DFT results

## TlIn3Se4 in I422, (310) surface
r2SCAN+rVV10 results
surface formation energy: 0.4 J m-2

## chalcopyrite GaCuS₂ in No. 122, Ni_Cu defect
r2SCAN, against HSE06's band edges results
donor level below the CBM: 1.48 eV
distance of the deepest charge transition level from the closer band edge: 0.66 eV
energy of the defect's acceptor level (E_VBM = 0): 1.77 eV
defect capture barrier E_b (classical): 2.67 eV
photon energy at the acceptor emission maximum: 1.32 eV

## Cu₂Ni₃Lu (112̄0) in No. 160, non-spin-polarized
r²SCAN results
E_vac − E_F: 4.0 eV

## Sn₃CrGe₃Te₇ (011̄2) in No. 146, slab: large
r²SCAN results
E_ad of H using r²SCAN: 0.13 eV

## ZnGaGeN3 in Cc
r2SCAN+rVV10 results
mean atomic volume: 11 Å^3/atom

## Ag₂Ca₄NaTe₆ (011̄3) in No. 164
r²SCAN results
surface formation energy: 0.3 J m-2

## Na₂Ge₂Se₅ in No. 63
HSE06 results
computed E_g (direct): 2.66 eV
computed E_g^SOC: 2.57 eV

## BeCsSi₃P₅ in No. 15
r²SCAN results
mean atomic volume: 21 Å^3/atom

## Zn₈Mg₃₀Li₂O₃₉ in No. 115
r²SCAN results
total magnetic moment per atom: 0.0 μB per atom

## BiSc8Te7 in P-6m2
a learned potential, on a structure that the potential relaxed and DFT didn't results
V_MLIP (MLIP-relaxed geometry, not DFT-relaxed): 25.24 Å^3/atom
E_f (MLIP energy and geometry, not DFT-relaxed): -1.254 eV atom⁻¹
MLIP energy above competing phases (MLIP-relaxed structure, no DFT relaxation): -2 meV per atom

## Cr₄Gd₄SiO₂₀ in No. 12, Cuᵢ defect
r²SCAN results
relaxation volume of one Cu interstitial: -1.1 Å^3
change in total magnetic moment of the cell on adding one Cu atom: 1 μB

## Zr₇C₄O₂N₂ in No. 164
r²SCAN results
total magnetic moment per atom: 0.0 μB per atom

## In₃Bi₂TlS₉ in No. 11, neutral v_S defect, S-rich
HSE06+D3 results
formation energy: 1.0 eV

## Zr₂CaC₂O in No. 129
r²SCAN results
shear elastic modulus: 134 GPa
E: 321 GPa

## Ta₂LiS₄ in No. 164, non-spin-polarized
r2SCAN+rVV10 results
mean atomic volume: 17 Å^3/atom

## AlTi₄C₃ in No. 194
r²SCAN results
E_form: -0.9 eV atom⁻¹

## La3ScMo8Al16 in I4/mmm
r²SCAN results
total magnetic moment per atom: 0.0 μB per atom

## AgBe2AlTe4 in Pmn21
a search for surface states (r2SCAN+rVV10) results
computed combined extension of occupied and unoccupied surface states into the gap: 0.00 eV
computed extension of filled surface states into the gap from the valence band edge: 0.00 eV
computed intrusion of empty surface bands into the bulk gap: 0.00 eV

## VC in No. 123
r²SCAN results
total magnetic moment per atom: 0.0 μB per atom

## ScMn₄N₅ (011̄1) in No. 156
r²SCAN results
surface formation energy: 1.5 J m-2

## Na12(CN2)5 in C2/m
r²SCAN results
mean atomic volume: 14 Å^3/atom

## CdAg₂GeSe₄ in No. 111
r2SCAN+rVV10 results
mean atomic volume: 26 Å^3/atom

## Li3Ag2Sc3In2O10 in P-3m1
r²SCAN results
mass density: 5.32 g/cc
cohesive energy of the solid: 5.20 eV atom⁻¹

## Cu₅IrCa₆As₆ (101̄1) in No. 189
r²SCAN results
surface formation energy: 1.0 J m-2

## Y₅Ge₃C (112̄0) in No. 193
GGA-PBEsol results
surface formation energy: 1.3 J m-2

## AlBa₂NaO₄ in No. 62
HSE06 results
computed energy band gap: 4.2 eV

## Hf6N5 in C2/m, (10-1) surface
r²SCAN results
surface formation energy: 1.7 J m-2

## BiTlS₂ (100) in No. 227
the study of adsorption in HSE06+D4 (starting from r2SCAN's structures) results
energy change on oxygen adsorption using the HSE06 hybrid functional with Grimme's D4 dispersion: 1.96 eV
energy change on sulfur adsorption using the HSE06 hybrid functional with Grimme's D4 dispersion: 0.64 eV
HSE06+D4 adsorption energy difference (O minus S): 1.32 eV

## W₃TiHf₂ (101̄1) in No. 194
r²SCAN results
surface formation energy: 2.8 J m-2

## Rh₂VMg in No. 225
r²SCAN results
mean surface energy of the equilibrium morphology: 1.65 J m-2
equilibrium crystal shape (ECS) flatness: 1
crystal elongation from the Wulff construction: 1
E_f of a 5 nm nanoparticle: -0.272 eV atom⁻¹

## Ti₃LiO₄ in No. 12
r²SCAN results
mass density: 4.90 g/cc
energy relative to the most stable decomposition products: 87 meV per atom
cohesive energy of the solid: 6.12 eV atom⁻¹
DOS at the Fermi level: 0.36 per eV per atom

## RbTi2O4F in Pna21
HSE06 results
total magnetic moment per atom: 0.0 μB per atom